Simulation summary

At the r²SCAN level, β-cristobalite SiO2 (space group I-42d) (ε_biax = +4.5% in the (100) plane) (remark: doubtful) shows a perpendicular strain ε⊥ along the (100) normal of 1.996 %. According to rVV10, NaTaOCl4 (space group C2) (ε_biax = -1.6% in the (100) plane) has a perpendicular strain ε⊥ along the (100) normal of 0.985 %.